Relaxed structures from a DFT study of Fe on Ga's site at the As core of the Lomer edge dislocation in GaAs (F-43m)

They can include metastable forms and reference structures, such as a clean host or a free molecule. Learned potentials proposed many of the starting structures, and made any amorphous part.

The defect in the dipole's cell (As280FeGa279, charge -1, net moment 4 μB), relaxed in r2SCAN:
560
Lattice="19.9079 -20.1493 -2.0116 19.9108 20.1493 1.9971 0 0 16.0337" pbc="T T T"
Ga 19.941 -18.003 -0.007
As 22.038 -16.567 -0.008
As 18.063 -16.513 -0.007
Ga 20.437 -12.251 -0.007
Ga 24.43 -12.286 -0.009
Ga 16.541 -12.142 -0.006
Ga 12.626 -11.978 -0.005
As 26.51 -10.888 -0.01
As 18.529 -10.756 -0.006
As 22.451 -10.815 -0.009
As 10.613 -10.671 -0.004
As 14.635 -10.678 -0.005
Ga 8.634 -6.674 -0.003
Ga 12.6 -6.673 -0.005
Ga 16.501 -6.563 -0.005
Ga 20.371 -6.477 -0.008
Ga 24.382 -6.47 -0.01
Ga 28.467 -6.38 -0.012
Ga 32.574 -6.377 -0.011
As 10.616 -5.361 -0.004
As 6.728 -5.222 -0.003
As 14.506 -5.223 -0.004
As 18.359 -5.038 -0.006
As 22.321 -5.032 -0.008
As 26.36 -4.979 -0.01
As 34.687 -4.973 -0.012
As 30.521 -4.856 -0.01
Ga 9.403 -1.236 -0.004
Ga 11.838 -1.236 -0.003
Ga 5.553 -0.821 -0.001
Ga 15.692 -0.819 -0.005
Ga 1.537 -0.742 0
Ga 19.72 -0.733 -0.003
Ga 23.78 -0.695 -0.014
Ga 37.316 -0.697 -0.013
Ga 27.784 -0.626 -0.035
Ga 33.216 -0.615 -0.01
As 19.55 -19.405 1.997
Ga 18.285 -15.097 1.997
Ga 22.254 -15.143 1.996
As 20.324 -13.675 1.996
As 24.344 -13.74 1.995
As 16.47 -13.52 1.998
Ga 18.53 -9.361 1.998
Ga 22.455 -9.368 1.995
Ga 26.5 -9.396 1.994
Ga 10.615 -9.33 2.001
Ga 14.626 -9.332 1.999
As 8.605 -8.015 2.002
As 12.624 -8.014 2
As 16.578 -7.933 1.999
As 20.471 -7.902 1.997
As 24.465 -7.932 1.995
As 28.511 -7.879 1.994
Ga 10.618 -4.028 2
Ga 6.847 -3.861 2.001
Ga 14.393 -3.86 2
Ga 18.171 -3.622 1.997
Ga 22.144 -3.596 1.996
Ga 26.23 -3.517 1.995
Ga 34.818 -3.515 1.992
Ga 30.495 -3.353 1.993
As 8.794 -2.51 2
As 12.443 -2.512 2.001
As 5.121 -2.213 2.003
As 16.118 -2.214 1.998
As 20.061 -2.149 1.997
As 24.071 -2.126 1.995
As 36.986 -2.117 1.991
As 28.22 -2.012 1.994
As 32.815 -2.023 1.992
Ga 8.184 1.911 2.002
Ga 13.058 1.911 1.999
Ga 4.05 2.098 2.004
Ga 17.194 2.103 1.997
Ga 21.242 2.178 1.997
Fe 25.074 2.156 2
Ga 35.908 2.207 1.99
Ga 28.724 2.688 1.993
Ga 32.234 2.689 1.993
As 10.617 3.105 2.001
As 6.238 3.466 2.002
As 14.998 3.468 1.999
As 19.108 3.588 1.998
As 23.109 3.673 1.997
As 26.671 3.899 1.995
As 34.265 3.932 1.992
As 30.487 4.269 1.993
Ga 8.599 7.716 2.001
Ga 12.633 7.717 2
Ga 16.71 7.867 1.999
Ga 20.698 7.905 1.997
Ga 24.595 8.002 1.996
Ga 28.509 8.171 1.994
As 10.616 9.24 2.001
As 14.629 9.266 2
As 18.684 9.343 1.998
As 22.61 9.398 1.996
As 26.5 9.472 1.995
Ga 24.644 13.586 1.995
Ga 16.759 13.684 1.999
Ga 20.772 13.675 1.997
As 18.821 15.123 1.998
As 22.786 15.113 1.997
Ga 19.945 -18.004 4.001
As 22.04 -16.567 4
As 18.067 -16.513 4.001
Ga 20.437 -12.251 4.001
Ga 24.43 -12.286 3.999
Ga 16.541 -12.143 4.002
Ga 12.625 -11.981 4.002
As 26.51 -10.888 3.998
As 18.529 -10.756 4.002
As 22.451 -10.815 3.999
As 10.613 -10.671 4.006
As 14.634 -10.68 4.002
Ga 8.634 -6.674 4.006
Ga 12.6 -6.672 4.004
Ga 16.501 -6.563 4.003
Ga 20.372 -6.477 4.001
Ga 24.382 -6.47 4
Ga 28.467 -6.38 3.999
Ga 32.575 -6.377 3.997
As 10.616 -5.36 4.005
As 6.728 -5.222 4.006
As 14.506 -5.222 4.004
As 18.359 -5.038 4.001
As 22.322 -5.032 4
As 26.36 -4.979 3.999
As 34.688 -4.973 3.996
As 30.521 -4.856 3.997
Ga 9.403 -1.235 4.004
Ga 11.838 -1.235 4.004
Ga 5.553 -0.821 4.007
Ga 15.692 -0.819 4.002
Ga 1.537 -0.741 4.008
Ga 19.72 -0.733 3.998
Ga 23.777 -0.699 4.006
Ga 37.315 -0.697 3.994
Ga 27.785 -0.626 4.023
Ga 33.215 -0.615 3.994
As 7.751 0.53 4.006
As 13.489 0.529 4.003
As 3.676 0.694 4.008
As 17.569 0.696 4
As 21.617 0.747 3.992
As 25.662 0.807 3.972
As 35.421 0.817 3.994
As 29.265 1.335 3.99
As 31.752 1.347 3.994
Ga 10.617 4.632 4.005
Ga 6.401 4.909 4.006
Ga 14.834 4.911 4.003
Ga 18.889 5.012 3.999
Ga 22.834 5.064 3.978
Ga 26.68 5.295 3.964
Ga 34.364 5.305 3.995
Ga 30.512 5.577 3.992
As 8.581 6.211 4.005
As 12.652 6.212 4.004
As 16.795 6.414 4.003
As 20.805 6.494 4.008
As 24.663 6.632 4.002
As 28.508 6.842 4.001
As 32.527 6.834 3.995
Ga 10.615 10.746 4.005
Ga 14.639 10.756 4.004
Ga 18.684 10.786 4.003
Ga 22.611 10.789 4
Ga 26.514 10.815 3.999
As 16.674 12.223 4.004
As 24.563 12.218 4
As 12.628 12.273 4.005
As 20.67 12.252 4.002
Ga 22.981 16.525 4.001
Ga 19.007 16.555 4.002
As 21.091 18.002 4.001
As 19.551 -19.405 6.006
Ga 18.286 -15.097 6.005
Ga 22.255 -15.143 6.004
As 20.325 -13.675 6.005
As 24.344 -13.74 6.003
As 16.471 -13.521 6.007
Ga 18.529 -9.362 6.006
Ga 22.454 -9.369 6.004
Ga 26.5 -9.397 6.003
Ga 10.615 -9.33 6.01
Ga 14.625 -9.333 6.007
As 8.606 -8.014 6.011
As 12.624 -8.014 6.009
As 16.577 -7.934 6.007
As 20.47 -7.903 6.005
As 24.464 -7.934 6.003
As 28.512 -7.881 6.002
Ga 10.618 -4.027 6.008
Ga 6.847 -3.861 6.009
Ga 14.392 -3.86 6.008
Ga 18.17 -3.622 6.004
Ga 22.138 -3.603 6.008
Ga 26.228 -3.527 6.008
Ga 34.82 -3.516 6
Ga 30.513 -3.366 6.006
As 8.794 -2.509 6.008
As 12.443 -2.511 6.009
As 5.121 -2.213 6.011
As 16.118 -2.213 6.006
As 20.059 -2.148 6.003
As 24.066 -2.134 6.009
As 36.987 -2.117 5.999
As 28.235 -2.037 6.01
As 32.818 -2.023 5.999
Ga 8.185 1.911 6.01
Ga 13.059 1.91 6.007
Ga 4.052 2.098 6.012
Ga 17.194 2.1 6.003
Ga 21.214 2.145 5.995
Ga 25.147 2.176 5.972
Ga 35.915 2.206 5.998
Ga 28.782 2.679 5.988
Ga 32.25 2.681 5.996
As 10.618 3.105 6.009
As 6.239 3.466 6.01
As 15 3.467 6.007
As 19.11 3.585 6.002
As 23.086 3.638 5.988
As 26.763 3.933 5.988
As 34.274 3.932 6
As 30.518 4.277 5.998
Ga 8.6 7.716 6.01
Ga 12.634 7.717 6.008
Ga 16.711 7.866 6.007
Ga 20.698 7.907 6.009
Ga 24.596 8.006 6
Ga 28.508 8.172 6.002
As 10.616 9.24 6.009
As 14.63 9.265 6.008
As 18.685 9.343 6.01
As 22.61 9.399 6.006
As 26.501 9.474 6.005
Ga 24.645 13.587 6.003
Ga 16.759 13.684 6.008
Ga 20.772 13.675 6.006
As 18.821 15.124 6.006
As 22.786 15.113 6.005
Ga 19.945 -18.004 8.01
As 22.041 -16.567 8.009
As 18.068 -16.513 8.009
Ga 20.437 -12.252 8.009
Ga 24.43 -12.287 8.008
Ga 16.54 -12.143 8.011
Ga 12.626 -11.98 8.012
As 26.511 -10.889 8.007
As 18.528 -10.757 8.01
As 22.451 -10.817 8.008
As 10.612 -10.674 8.013
As 14.634 -10.679 8.011
Ga 8.634 -6.672 8.014
Ga 12.6 -6.672 8.012
Ga 16.5 -6.563 8.011
Ga 20.369 -6.48 8.01
Ga 24.38 -6.474 8.009
Ga 28.469 -6.385 8.008
Ga 32.579 -6.382 8.007
As 10.617 -5.359 8.013
As 6.729 -5.221 8.014
As 14.506 -5.222 8.012
As 18.359 -5.038 8.009
As 22.319 -5.036 8.011
As 26.36 -4.985 8.009
As 34.688 -4.973 8.004
As 30.526 -4.863 8.008
Ga 9.402 -1.236 8.013
Ga 11.838 -1.236 8.013
Ga 5.553 -0.821 8.015
Ga 15.689 -0.82 8.01
Ga 1.537 -0.742 8.016
Ga 19.707 -0.742 8.008
Ga 23.742 -0.704 8.005
Ga 37.317 -0.697 8.003
Ga 27.82 -0.626 8.006
Ga 33.221 -0.62 8.003
As 7.751 0.53 8.015
As 13.488 0.529 8.011
As 3.676 0.694 8.017
As 17.565 0.695 8.009
As 21.599 0.745 8.006
As 25.63 0.817 8.007
As 35.423 0.818 8.003
As 29.275 1.346 8.002
As 31.762 1.346 8.003
Ga 10.619 4.631 8.013
Ga 6.402 4.909 8.015
Ga 14.837 4.909 8.011
Ga 18.893 5.005 8.007
Ga 22.859 5.042 7.997
Ga 26.677 5.295 7.997
Ga 34.366 5.304 8.004
Ga 30.519 5.574 8.003
As 8.582 6.21 8.014
As 12.654 6.211 8.012
As 16.8 6.411 8.011
As 20.82 6.475 8.008
As 24.666 6.63 8.006
As 28.51 6.835 8.005
As 32.53 6.836 8.004
Ga 10.617 10.744 8.014
Ga 14.64 10.755 8.012
Ga 18.685 10.786 8.014
Ga 22.612 10.79 8.009
Ga 26.515 10.817 8.009
As 16.675 12.223 8.013
As 24.564 12.22 8.009
As 12.629 12.272 8.012
As 20.67 12.252 8.011
Ga 22.981 16.526 8.009
Ga 19.008 16.556 8.01
As 21.091 18.002 8.009
As 19.551 -19.405 10.014
Ga 18.286 -15.097 10.014
Ga 22.254 -15.143 10.013
As 20.325 -13.675 10.013
As 24.344 -13.74 10.012
As 16.471 -13.52 10.015
Ga 18.527 -9.364 10.015
Ga 22.453 -9.371 10.012
Ga 26.5 -9.4 10.011
Ga 10.615 -9.33 10.016
Ga 14.625 -9.333 10.016
As 8.606 -8.014 10.017
As 12.624 -8.014 10.016
As 16.577 -7.933 10.016
As 20.468 -7.906 10.014
As 24.464 -7.937 10.012
As 28.512 -7.884 10.011
Ga 10.618 -4.027 10.018
Ga 6.847 -3.861 10.018
Ga 14.392 -3.86 10.017
Ga 18.168 -3.624 10.014
Ga 22.138 -3.6 10.013
Ga 26.225 -3.525 10.011
Ga 34.822 -3.518 10.009
Ga 30.517 -3.366 10.01
As 8.794 -2.509 10.017
As 12.443 -2.511 10.018
As 5.121 -2.213 10.02
As 16.117 -2.213 10.015
As 20.057 -2.149 10.014
As 24.065 -2.123 10.012
As 36.987 -2.117 10.008
As 28.226 -2.027 10.011
As 32.821 -2.023 10.009
Ga 8.185 1.91 10.019
Ga 13.059 1.91 10.016
Ga 4.052 2.098 10.021
Ga 17.192 2.098 10.014
Ga 21.205 2.141 10.014
Ga 25.134 2.197 10.013
Ga 35.916 2.205 10.007
Ga 28.787 2.678 10.011
Ga 32.252 2.68 10.01
As 10.619 3.105 10.017
As 6.239 3.466 10.019
As 15 3.467 10.016
As 19.107 3.584 10.015
As 23.076 3.638 10.014
As 26.767 3.933 10.011
As 34.276 3.932 10.009
As 30.52 4.278 10.01
Ga 8.601 7.715 10.018
Ga 12.636 7.715 10.017
Ga 16.714 7.864 10.015
Ga 20.707 7.895 10.014
Ga 24.597 8.002 10.012
Ga 28.507 8.166 10.011
As 10.618 9.238 10.017
As 14.632 9.263 10.016
As 18.691 9.336 10.015
As 22.612 9.396 10.013
As 26.502 9.471 10.012
Ga 24.645 13.589 10.012
Ga 16.76 13.684 10.016
Ga 20.772 13.676 10.014
As 18.821 15.124 10.015
As 22.786 15.115 10.013
Ga 19.944 -18.004 12.018
As 22.04 -16.567 12.017
As 18.067 -16.513 12.018
Ga 20.436 -12.252 12.018
Ga 24.43 -12.287 12.016
Ga 16.54 -12.143 12.02
Ga 12.625 -11.98 12.022
As 26.51 -10.889 12.016
As 18.528 -10.757 12.019
As 22.451 -10.817 12.017
As 10.613 -10.671 12.02
As 14.634 -10.68 12.02
Ga 8.634 -6.674 12.022
Ga 12.6 -6.672 12.02
Ga 16.5 -6.562 12.02
Ga 20.369 -6.48 12.016
Ga 24.38 -6.474 12.014
Ga 28.469 -6.385 12.013
Ga 32.579 -6.382 12.012
As 10.616 -5.36 12.021
As 6.728 -5.222 12.022
As 14.506 -5.222 12.021
As 18.359 -5.037 12.019
As 22.32 -5.036 12.015
As 26.36 -4.985 12.013
As 34.689 -4.974 12.013
As 30.526 -4.863 12.012
Ga 9.402 -1.236 12.022
Ga 11.838 -1.236 12.022
Ga 5.553 -0.821 12.024
Ga 15.689 -0.82 12.02
Ga 1.537 -0.742 12.025
Ga 19.706 -0.742 12.02
Ga 23.741 -0.705 12.02
Ga 37.317 -0.698 12.012
Ga 27.82 -0.626 12.017
Ga 33.221 -0.62 12.015
As 7.751 0.53 12.023
As 13.488 0.529 12.02
As 3.676 0.694 12.025
As 17.565 0.695 12.02
As 21.599 0.745 12.021
As 25.63 0.816 12.019
As 35.423 0.818 12.012
As 29.275 1.346 12.02
As 31.762 1.346 12.016
Ga 10.619 4.631 12.022
Ga 6.402 4.909 12.023
Ga 14.837 4.909 12.021
Ga 18.893 5.006 12.022
Ga 22.859 5.042 12.03
Ga 26.677 5.295 12.026
Ga 34.366 5.304 12.014
Ga 30.519 5.574 12.017
As 8.582 6.21 12.022
As 12.654 6.21 12.021
As 16.8 6.411 12.02
As 20.82 6.476 12.02
As 24.666 6.63 12.018
As 28.511 6.835 12.017
As 32.53 6.836 12.014
Ga 10.618 10.742 12.022
Ga 14.642 10.753 12.02
Ga 18.685 10.785 12.017
Ga 22.612 10.79 12.016
Ga 26.515 10.817 12.015
As 16.675 12.223 12.019
As 24.564 12.22 12.015
As 12.631 12.268 12.021
As 20.67 12.252 12.017
Ga 22.981 16.526 12.018
Ga 19.008 16.555 12.019
As 21.092 18.002 12.018
As 19.55 -19.405 14.023
Ga 18.285 -15.097 14.023
Ga 22.254 -15.143 14.022
As 20.324 -13.675 14.022
As 24.344 -13.74 14.021
As 16.47 -13.52 14.024
Ga 18.529 -9.362 14.023
Ga 22.454 -9.369 14.021
Ga 26.5 -9.397 14.019
Ga 10.615 -9.33 14.025
Ga 14.626 -9.332 14.024
As 8.605 -8.015 14.026
As 12.624 -8.014 14.024
As 16.578 -7.933 14.024
As 20.47 -7.903 14.022
As 24.464 -7.934 14.02
As 28.511 -7.881 14.019
Ga 10.618 -4.028 14.026
Ga 6.847 -3.861 14.027
Ga 14.392 -3.86 14.025
Ga 18.17 -3.622 14.024
Ga 22.138 -3.602 14.019
Ga 26.228 -3.526 14.014
Ga 34.821 -3.517 14.018
Ga 30.514 -3.367 14.014
As 8.794 -2.51 14.026
As 12.443 -2.512 14.026
As 5.121 -2.213 14.028
As 16.118 -2.213 14.024
As 20.059 -2.148 14.025
As 24.066 -2.133 14.018
As 36.987 -2.117 14.016
As 28.235 -2.037 14.012
As 32.819 -2.023 14.019
Ga 8.185 1.911 14.028
Ga 13.059 1.91 14.025
Ga 4.051 2.098 14.029
Ga 17.194 2.1 14.025
Ga 21.214 2.145 14.032
Ga 35.915 2.206 14.017
Ga 28.782 2.678 14.034
Ga 32.25 2.681 14.023
As 10.618 3.105 14.026
As 6.239 3.466 14.028
As 15 3.467 14.025
As 19.11 3.585 14.027
As 23.086 3.638 14.04
As 26.763 3.933 14.034
As 34.275 3.932 14.018
As 30.518 4.277 14.022
Ga 8.6 7.715 14.027
Ga 12.635 7.716 14.025
Ga 16.711 7.866 14.024
Ga 20.698 7.907 14.019
Ga 24.596 8.006 14.024
Ga 28.508 8.171 14.02
As 10.617 9.239 14.026
As 14.63 9.264 14.025
As 18.685 9.343 14.02
As 22.61 9.399 14.019
As 26.501 9.474 14.019
Ga 24.645 13.587 14.02
Ga 16.76 13.683 14.024
Ga 20.772 13.675 14.022
As 18.821 15.124 14.023
As 22.786 15.113 14.022
Ga 25.147 2.176 14.053
As 7.751 0.53 16.032
As 13.489 0.529 16.029
As 3.676 0.694 16.033
As 17.569 0.696 16.028
As 21.617 0.748 16.035
As 35.422 0.817 16.02
As 29.265 1.333 16.032
As 31.753 1.347 16.025
Ga 10.618 4.631 16.03
Ga 6.401 4.909 16.032
Ga 14.834 4.911 16.029
Ga 18.889 5.012 16.031
Ga 22.834 5.064 16.049
Ga 34.364 5.305 16.023
Ga 30.513 5.577 16.029
As 8.581 6.211 16.031
As 12.652 6.211 16.03
As 16.795 6.414 16.028
As 20.805 6.494 16.02
As 24.663 6.632 16.022
As 28.507 6.841 16.022
As 32.527 6.834 16.024
Ga 10.616 10.745 16.03
Ga 14.639 10.756 16.029
Ga 18.684 10.786 16.027
Ga 22.611 10.789 16.026
Ga 26.514 10.815 16.025
As 16.674 12.223 16.028
As 24.563 12.218 16.024
As 12.628 12.273 16.03
As 20.67 12.252 16.026
Ga 22.981 16.525 16.026
Ga 19.008 16.555 16.027
As 21.092 18.002 16.026
As 25.664 0.811 16.056
Ga 26.679 5.294 16.059
